Computed values

Q: What does r²SCAN give for orthorhombic Hf3FeC (Cmcm, no. 63)?
A: The nearest-neighbour Hf–C distance is 2.28 Å and the nearest-neighbour Hf–Fe distance is 2.66 Å.

Task: estimate the r²SCAN result for Hf2SnF11 (Ibam).
Answer: nearest-neighbour Hf–F distance 2.03 Å and nearest-neighbour Sn–F distance 2.26 Å

Task: estimate the r²SCAN result for monoclinic BaAg2ZrF8 (P2/m, no. 10).
Answer: nearest-neighbour Zr–F distance 2.02 Å, nearest-neighbour Ag–F distance 2.39 Å and nearest-neighbour Ba–F distance 2.59 Å

Q: What does r²SCAN give for orthorhombic Cr2MnIrN (Pmm2, no. 25)?
A: The nearest-neighbour Cr–N distance is 1.94 Å, the nearest-neighbour Mn–N distance is 1.96 Å and the nearest-neighbour Mn–Ir distance is 2.68 Å.